DFT results

r2SCAN predicts that Cl1 Mg1 Sb1 Te2 (C2/m) has a K0 of 22 GPa.

PBEsol predicts that Al1 Ga1 Ni2 Sn1 (P2₁/m) has a K0 of 130 GPa.

PET-OMat-S (machine-learned potential) gives Co1 Ge1 Si1 Y1 (Cmcm) a K0 of 109 GPa.

PBEsol predicts that Rb1 Sb1 Sr1 (P6₃/mmc) (on the lattice of KSrSb) has a K0 of 31 GPa.

r2SCAN gives Fe2 N1 Ni1 Pt1 (P4/mmm) (at 10 GPa) a K0 of 269 GPa.

r2SCAN gives Ag1 La1 Zn2 (Fm3̄m) a K0 of 68 GPa.

HSEsol predicts that Ca1 Sr4 Zn1 (P4/mmm) has a K0 of 15 GPa.

SevenNet-l3i5 (machine-learned potential) gives Bi2 Ca1 Nb1 O6 (R3) a K0 of 58 GPa.

MACE-MPA-0 (machine-learned potential) predicts that Ba1 Bi1 Li1 (P6₃/mmc) has a K0 of 26 GPa.

r²SCAN+D3(BJ) predicts that C7H8N4S (P21) has a K0 of 12 GPa.

PET-OMat-S (machine-learned potential) predicts that Co3 Ir3 Ta2 (P6̄m2) has a K0 of 262 GPa.

PBEsol gives zinc metasilicate (Amm2) (on the lattice of ZnGeO3) a K0 of 62 GPa. Measurements on ZnSiO3 (high-pressure P21/c clinopyroxene) find a bulk modulus of 68 GPa (high-pressure phase, K0 referred to zero pressure).

rVV10 predicts that C₂H₇ClN₄O₄Te (P1̄) has a K0 of 17 GPa.

PET-OMat-S (machine-learned potential) predicts that Rh2Au (P-3m1) has a K0 of 190 GPa.

PET-OMAD-S (machine-learned potential) gives Sc3RhPd2Ga3 (P-62m) a K0 of 113 GPa.

PET-OMAD-S+D3(BJ) (machine-learned potential) predicts that Pt2 S6 Zr1 (C2/m) (remark: doubtful: it relaxed to a cell whose proportions differ from the given one's by over 8%) has a K0 of 56 GPa.